Calculated properties

Q: What does optB86b-vdW on r²SCAN geometries give for solute Co atoms in hexagonal hafnium in P63/mmc (remark: the same calculation in r2SCAN missed its lab check on differences between solutes; this route is in doubt)?
A: The activation energy for vacancy-mediated diffusion at equilibrium, referenced to the most stable site is 2.97 eV.

Q: What does RPBE on r²SCAN geometries give for solute Hf atoms in cubic iridium in Fm-3m (remark: the same calculation in r2SCAN missed its lab check on differences between solutes)?
A: The activation energy for vacancy-mediated diffusion at equilibrium, referenced to the most stable site is 3.80 eV.

Q: What does PBEsol on r²SCAN geometries give for solute Ru atoms in cubic copper in Fm-3m (remark: the same calculation in r2SCAN missed its lab check on differences between solutes)?
A: The activation energy for vacancy-mediated diffusion at equilibrium, referenced to the most stable site is 2.54 eV.

Q: What does DFT (r2SCAN) give for solute Si atoms in cubic tungsten in Im-3m (remark: this method missed its lab check on differences between solutes)?
A: The activation energy for vacancy-mediated diffusion at equilibrium, referenced to the most stable site is 5.23 eV.

Q: What does optB86b-vdW on r²SCAN geometries give for solute Si atoms in hexagonal rhenium in P63/mmc (remark: the same calculation in r2SCAN missed its lab check on differences between solutes)?
A: The activation energy for vacancy-mediated diffusion at equilibrium, referenced to the most stable site is 4.53 eV.

Task: estimate the DFT (r2SCAN) result for solute Ta atoms in hexagonal zirconium in P63/mmc (remark: this method missed its lab check on differences between solutes).
Answer: activation energy for vacancy-mediated diffusion at equilibrium, referenced to the most stable site 3.21 eV